Computed values

crystal  space group  system  theory  result  measured
ordered Ga₀.₅Al₀.₅N  #160  at 1.5 GPa  GGA-PBEsol  a 3.130 Å; c 15.33 Å; theoretical density 4.777 g cm⁻³; mean nearest-neighbor separation 1.900 Å; minimum first-shell distance around Al 1.884 Å; distance from Al to its farthest first-shell neighbor 1.903 Å  -
wurtzite InN  -  at 4.5 GPa  GGA-PBEsol  a 3.496 Å; c 5.642 Å; theoretical density 7.164 g cm⁻³; mean nearest-neighbor separation 2.131 Å; minimum first-shell distance around In 2.131 Å; distance from In to its farthest first-shell neighbor 2.139 Å  InN (wurtzite, P63mc) at ambient pressure: a = 3.545, c = 5.703 Å (298 K), density = 6810 kg/m³ (300 K)
C15 YNi₂  -  -  GGA-PBEsol  a 7.066 Å; theoretical density 7.768 g cm⁻³; mean nearest-neighbor separation 2.642 Å  a = 7.188 Å (MgCu2 type (C15))
Pt₂CuAl  #123  -  r²SCAN  a 3.970 Å; c 3.494 Å; theoretical density 14.50 g cm⁻³; mean nearest-neighbor separation 2.644 Å  -